Computed values

With r2SCAN ΔSCF on r2SCAN+rVV10 geometries, we obtain for a surface Si atom (bonded to 3 Si, and to Ru of the adsorbate; 3.0 Å below the adsorbate-free surface's top heavy atom) beside reacted RuO4 (split into O2Ru (on Si) and 2 × O (on Si)) on Si(100)(2×1) with 0.5 ML OH and 0.5 ML H paired on each dimer, with OH confined to one side of the row (coverage 0.85 per nm²) (remark: its lab check passed, but had no case like this; other products may be lower) a Si 2p3/2 BE (vs. E_vac of the adsorbate-free surface, one-point calibration to experiment) of 102.80 eV, a binding energy offset of the silicon 2p3/2 photoemission peak from the substrate's own peak of -0.77 eV, an initial-state contribution to the substrate-referenced silicon 2p3/2 binding-energy shift of -0.83 eV and a relaxation contribution to the Si 2p3/2 chemical shift with respect to the substrate peak of 0.06 eV.